formula, symmetry, theory, direction-averaged hole mass mh (harmonic mean) [m₀]
Br₂ClRb₃, P3̄m1, DFT (LDA), 1.416